DFT results

compound & space group & functional & result \\
\hline
AuAsTe & Ima2 & r2SCAN+rVV10 & Fermi-level DOS projected onto Au 5d orbitals (per eV per Au atom) 0.11; Fermi-level DOS projected onto As 4s orbitals (per eV per As atom) 0.029; Fermi-level DOS projected onto As 4p orbitals (per eV per As atom) 0.33; Fermi-level DOS projected onto Te 5s orbitals (per eV per Te atom) 0.014; Fermi-level DOS projected onto Te 5p orbitals (per eV per Te atom) 0.38 \\
LaY4Te6 & Cmcm & r2SCAN+rVV10 & Fermi-level DOS projected onto La 5d orbitals (per eV per La atom) 0.29; Fermi-level DOS projected onto La 4f orbitals (per eV per La atom) 0.13; Fermi-level DOS projected onto Y 4d orbitals (per eV per Y atom) 0.77; Fermi-level DOS projected onto Te 5s orbitals (per eV per Te atom) 0.004; Fermi-level DOS projected onto Te 5p orbitals (per eV per Te atom) 0.060 \\
Ca2MgGa7 & P-4m2, #115 & DFT-r2SCAN & Fermi-level DOS projected onto Ca 3d orbitals (per eV per Ca atom) 0.19; Fermi-level DOS projected onto Ga 4s orbitals (per eV per Ga atom) 0.037; Fermi-level DOS projected onto Ga 4p orbitals (per eV per Ga atom) 0.19 \\
CaAuAl & P21/m, #11 & DFT-r2SCAN & Fermi-level DOS projected onto Ca 3d orbitals (per eV per Ca atom) 0.44; Fermi-level DOS projected onto Au 5d orbitals (per eV per Au atom) 0.080; Fermi-level DOS projected onto Al 3p orbitals (per eV per Al atom) 0.59 \\